Computed values

magnesium-doped InSb (F-43m) with a dopant concentration of 4.5×10²⁰ atoms/cm³ (3.12% of the indium replaced) (ordered doping with neutral centers, lattice parameters constrained to undoped r2SCAN+rVV10 values, excluding spin-orbit coupling) was studied in r2SCAN (remark: not checked against measurements), where its EV(doped) − EV(undoped) with the host cores aligned equals 0.028 eV, its unfolded weight at the valence band edge Ev equals 99 %, its Mg character of the VBM equals 0.2 %, its doping-induced conduction band edge shift (aligned at the host cores) equals 0.092 eV, its Bloch spectral weight of the CB edge equals 96 % and its projection of the CBM state onto Mg equals 0.3 %.
InN:S (P63mc, [S] = 2.0×10²¹ cm⁻³, 6.25% of N sites) (without spin-orbit coupling, periodic arrangement of neutral dopant atoms, undoped bulk r2SCAN cell dimensions) was studied in LAK on r2SCAN geometries (remark: not checked against measurements), where its EV(doped) − EV(undoped) with the host cores aligned equals -0.082 eV, its unfolded weight at the valence band edge Ev equals 91 %, its S character of the VBM equals 1.1 %, its doping-induced conduction band edge shift (aligned at the host cores) equals -0.040 eV, its Bloch spectral weight of the CB edge equals 96 % and its projection of the CBM state onto S equals 1.5 %.
monoclinic β-Ga2O3 (C2/m) with 1.67% of the Ga atoms replaced by Tl (6.3×10²⁰ cm⁻³) (periodically repeated neutral dopants, site with 6 O neighbors and point symmetry m, r2SCAN lattice constants of the pristine host, no SOC) was studied in LAK on r2SCAN geometries (remark: not checked against measurements; another form is close in energy, and other methods may prefer it), where its EV(doped) − EV(undoped) with the host cores aligned equals -0.006 eV, its unfolded weight at the valence band edge Ev equals 98 %, its Tl character of the VBM equals 1.2 %, its doping-induced conduction band edge shift (aligned at the host cores) equals -0.077 eV, its Bloch spectral weight of the CB edge equals 97 % and its projection of the CBM state onto Tl equals 5.7 %.